rev-vdW-DF2 gives N2 adsorbed on Mo(110) precovered with 1.8 CH2CHCHCH2 per nm² (1.12 nm² cell) (remark: the layer has a lower arrangement that the search missed) a shortest bond from adsorbate N to surface Mo of 2.06 Å and a N-N bond length within the adsorbate of 1.32 Å.